HSE06 run on AuCu4InSn2 (Pmm2) (remark: doubtful: it relaxed to a cell whose proportions differ from the given one's by over 8%) finished: computed Eg = 0.00 eV
BEEF-vdW run on W2GeSi3 (P4/mmm) finished: computed Eg = 0.00 eV
HISS run on Ni2GaAl (Fm-3m) finished: computed Eg = 0.00 eV
r2SCAN0 run on chalcopyrite lithium thioindate finished: computed Eg = 4.22 eV; vs experiment: LiInS2 (Pna21): band gap = 3.6 eV